ReNbGe2Si2 in Cm, #8, -0.5% biaxial strain in the (001) plane by DFT-PBEsol => calculated band gap 0.00 eV